Calculated properties

TeS₇Cl₂ [Cm, No. 8]
functional: r2SCAN+D4
calculated density: 2.31 g cm⁻³
decomposition energy (negative if stable): 34 meV atom⁻¹